Crystal	Symmetry	System	Functional	Remark	⁶⁹Ga A-tensor eigenvalue of least magnitude [MHz]	Gallium-69 hyperfine parameter along the principal axis of second-strongest coupling [MHz]	⁶⁹Ga principal hyperfine coupling constant (largest in magnitude) [MHz]
beta-Ga2O3	C2/m	Be on Ga's site next to C on O's site, charge 0, spin 1/2, on the Ga site with 4 O at a mean 1.84 Å and the O site with 3 Ga at a mean 1.87 Å, about C1 symmetry, nucleus: Ga with 4 O at 1.92 to 2.19 Å and 1 C at 1.99 Å, 1.99 Å from the atom with the most spin	HSE06	this charge is never the stable one; the isotropic part lacks core polarization	-57.9	-74.2	-76.6
zinc-blende GaAs	F-43m	O on As's site next to Sn on Ga's site, charge +1, spin 1/2, about C3v symmetry, nucleus: Ga with 4 As at 2.45 to 2.46 Å, 8.11 Å from the atom with the most spin, mean of 3 alike	HSE06	this charge is never the stable one; the isotropic part lacks core polarization	9.02	9.35	13.7